DFT results

Compound	Case	Theory	Remark	Segregation energy from a substitutional site in bulk RuAl (negative if bound) [eV]
Si in place of Al at the Σ = 7 (321) symmetric tilt grain boundary (tilt axis [-111]) in CsCl-type RuAl	substituting for Al 1.5 Å from the boundary plane, one solute atom per 1.00 nm²	DFT-r2SCAN	not checked against measurements	0.11